Simulation summary

| crystal | symmetry | theory | ΔH_mix relative to Lu2Si2O7 (C2/m) and Al2Si2O7 (C2/m) [meV atom⁻¹] |
|---|---|---|---|
| monoclinic Al1 Lu1 O7 Si2 | C2 | AM05 | 5.465 |